Within r2SCAN, Al4InP2Sb3 [Imm2] is found to have a formation energy per atom of -0.36 eV atom⁻¹. monoclinic NaCdSbS3 [C2/c, no. 15] was studied in PBEsol+D3(BJ) (remark: doubtful: it includes the strain energy of another functional's geometry), where its formation energy per atom equals -0.73 eV atom⁻¹. Within SevenNet-0 (machine-learned potential), orthorhombic Nb3VS8 [Imm2, no. 44] (remark: doubtful: it includes the strain energy of another functional's geometry) is found to have a formation energy per atom of -0.95 eV atom⁻¹. monoclinic BaZrWN4 [P21/m, no. 11] was studied in PBEsol, where its formation energy per atom equals -1.03 eV atom⁻¹. tetragonal Nb2FePd [P4/mmm, no. 123] was studied in TM (remark: doubtful: it includes the strain energy of another functional's geometry), where its formation energy per atom equals -0.15 eV atom⁻¹. Ni4CuAg2 [Cmcm] was studied in MACE-MPA-0 (machine-learned potential), where its formation energy per atom equals 0.16 eV atom⁻¹. Within r2SCAN, tetragonal Sc2Pd9Te [P4/mmm, no. 123] is found to have a formation energy per atom of -0.66 eV atom⁻¹. Within PET-MAD-S 1.6 (machine-learned potential), orthorhombic AgZn4 [Immm, no. 71] is found to have a formation energy per atom of -0.01 eV atom⁻¹. Within r2SCAN, orthorhombic TiTa6W5 [Immm, no. 71] is found to have a formation energy per atom of -0.08 eV atom⁻¹. Within r2SCAN, rhombohedral SrPdF6 [R-3m, no. 166] is found to have a formation energy per atom of -2.57 eV atom⁻¹. Within optPBE-vdW, rhombohedral Zr2TiVN4 [R3m, no. 160] (remark: doubtful: it includes the strain energy of another functional's geometry) is found to have a formation energy per atom of -1.62 eV atom⁻¹. MoRu2Co [P-6m2] was studied in HSE06 (remark: doubtful: it includes the strain energy of another functional's geometry), where its formation energy per atom equals 0.17 eV atom⁻¹.